With DFT-r2SCAN, we obtain for FeMn2BaH8 [P-3, trigonal] an electron density of states mass of 2.4 m_e, an effective density of conduction states at 300 K of 9.4e+19 per cm³, a distance to the next conduction band of its spin of 0.63 eV, a hole mass of 10 m_e, a hole density of states mass of 10 m_e and an effective density of valence states at 300 K of 8.4e+20 per cm³.
Calculations on Ba2EuCmO6 [Fm-3m] with DFT-r2SCAN yield a sizes of spin moments (with spin-orbit coupling, Eu) of 5.81 μB, a sizes of spin moments (with spin-orbit coupling, Cm) of 4.89 μB, a sizes of spin moments (with spin-orbit coupling, O) of 0.13 μB and a net spin moment (with spin-orbit coupling) of 10.85 μB per formula unit.
Calculations on TiGaRb2Br6 [P2_1/c, monoclinic] with r2SCAN+U+rVV10 yield a mean Bader charge (Rb) of 0.86 e, a mean Bader charge (Ga) of 0.71 e, a mean Bader charge (Ti) of 1.80 e and a mean Bader charge (Br) of -0.70 e.
Calculations on LaY2Co6 [P6/mmm] with DFT-r2SCAN yield a resistivity times mean free path along worst axis of 91.1 ×10⁻¹⁶ Ω m².
With DFT-r2SCAN, we obtain for Co2LaAs2 [P4/nmm, tetragonal] a states at the Fermi level of 0.53 per eV per atom.
With r2SCAN+rVV10, we obtain for Bi7Cs3Se12 [Cm, monoclinic] a gap slope with pressure of -18.2 meV/GPa, a calculated gap slope with log volume of 0.57 eV, a calculated least direct gap slope with log volume of 0.57 eV and a hydrostatic bulk modulus of 31.3 GPa.
Calculations on Sn2Pb3SrSe6 [C2/m, monoclinic] with r2SCAN+rVV10 yield a field gradient Vzz (Sr) of 0.88 ×10²¹ V/m², a field gradient's asymmetry (Sr) of 0.39, a quadrupole coupling size (Sr) of 6.48 MHz, a highest NQR line (Sr) of 1.07 MHz, a field gradient Vzz (Sn) of -0.28 ×10²¹ V/m² and a field gradient's asymmetry (Sn) of 0.93.
Calculations on AlCuBa2F9 [P2_1, monoclinic] with DFT-r2SCAN yield a gap slope with pressure of -19.0 meV/GPa, a calculated gap slope with log volume of 1.11 eV, a calculated least direct gap slope with log volume of 0.78 eV, a log moment slope with log volume of 0.00 and a hydrostatic bulk modulus of 58.1 GPa.